Simulation summary

- (010)-oriented orthorhombic VTi2Si3 surface [Amm2, no. 38], slab thickness = 9.3 Å: BLYP density of states within about 0.2 eV of the Fermi energy 0.800 states/eV per atom
- δ-Al3Ni2 [P-3m1], Ag substituting for Ni, 1 in 12: PBEsol+DMFT highest long-lived on-site d-electron moment in the paramagnetic (PM) phase 0.025 μB, max. d-shell μ_inst 0.941 μB
- (110)-oriented cubic AlNiPtMg surface [F-43m, no. 216], slab thickness = 4.3 Å: r2SCAN+rVV10 surface energy γ 1.51 J/m²
- hexagonal NiLaP [P6_3/mmc, no. 194], Zn incorporated on the Ni sublattice, substitution level 1/12: PBEsol+DMFT highest long-lived on-site d-electron moment in the paramagnetic (PM) phase 0.055 μB, max. d-shell μ_inst 0.998 μB
- hexagonal ZnAuNb4C2 [P-6m2, no. 187], neutral Nb vacancy (site 2 of 2), supercell size: 32 atoms: HSE density of states within about 0.4 eV of the Fermi energy 0.404 states/eV per atom
- (110)-oriented orthorhombic Ag3PTe4 surface [Pmn2_1, no. 31], slab thickness = 11.3 Å: GGA-PBEsol ionization potential (IP) 4.87 eV
- (110)-oriented tetragonal FeZr3 surface [P4/mmm, no. 123], slab thickness = 6.8 Å: GGA-PBEsol (remark: doubtful) density of states within about 0.2 eV of the Fermi energy 1.097 states/eV per atom, maximum local spin moment 0.746 μB
- triclinic Sn2Li2Se3 [P-1, no. 2], Ga incorporated on the Sn sublattice, substitution level 1/10: HSE computed widest DOS gap near the Fermi level E_F 0.474 eV, computed electronic gap between occupied and empty levels 0.000 eV
- GaInYLa, thin (110)-oriented layer, slab thickness of about 8 Å: r²SCAN WF 3.45 eV
- monoclinic RuFeYAsP [C2, no. 5]: LDA density of states within about 0.4 eV of the Fermi energy 0.509 states/eV per atom
- Sc2AuAl3 [P63/mmc], (10-10) surface, 4.6 Å film: r2SCAN+SOC density of states within about 0.2 eV of the Fermi energy 0.909 states/eV per atom
- In4GaP5 [I-4], (100) surface, 18.3 Å film: r2SCAN+D3(BJ)-ATM ionization potential (IP) 4.76 eV
- trigonal HgRbCsF6 [P3m1, no. 156], neutral interstitial O atom, vs. pure elements, 27 atoms/cell: N12 (remark: doubtful: it includes the strain energy of another functional's geometry) ΔE_f 1.86 eV
- (010)-oriented orthorhombic LiNaTe surface [Pnma, no. 62], slab thickness = 4.6 Å: PET-MAD-S 1.6 (machine-learned potential) surface energy γ 0.40 J/m²
- (010)-oriented CoSb2-type IrN2 surface, slab thickness = 9.8 Å: r²SCAN WF 4.82 eV
- monoclinic ordered NbAs0.25P0.75 [Pc, no. 7], neutral As vacancy, vs. pure elements, 32 atoms/cell: r2SCAN+D3(BJ)-ATM ΔE_f 4.01 eV